Calculated properties

[r2SCAN+rVV10] HfSiO₄ in non-crystalline form, one N2 molecule, at one cell's lowest site, centred 2.97 Å from the nearest atom of the undisturbed glass, closest contact N to Hf 2.65 Å, at rest (remark: a learned potential made the glass): harmonic wavenumber of the guest with the glass held still (highest mode) = 2500 cm-1, harmonic wavenumber of the guest with the glass held still (2nd highest mode) = 230 cm-1, harmonic wavenumber of the guest with the glass held still (3rd highest mode) = 190 cm-1, harmonic wavenumber of the guest with the glass held still (4th highest mode) = 120 cm-1, harmonic wavenumber of the guest with the glass held still (5th highest mode) = 70 cm-1, harmonic wavenumber of the guest with the glass held still (6th highest mode) = 60 cm-1
[r2SCAN+rVV10] Si₄₂C₁₀O₆₄ model of amorphous silicon oxycarbide containing 9 at.% carbon and no hydrogen, one He atom, at one cell's bottleneck, in a ring of 7 Si and 7 O atoms, centred 2.3 Å from the nearest atom of the undisturbed glass, closest contact He to O 2.38 Å, at the transition state (remark: the glass is a bond-switching model): harmonic wavenumber of the guest with the glass held still (highest mode) = 380 cm-1, harmonic wavenumber of the guest with the glass held still (2nd highest mode) = 250 cm-1